formula; space group; functional; result
CsAg(NO3)2; C2/m, monoclinic; r²SCAN; "E above hull 0.0 meV/atom; cohesive energy of the solid 3.71 eV atom⁻¹; mass per unit volume 3.86 g/cm3"
Mg14FeZn; P-6m2; r²SCAN; volume 20.9 Å3/atom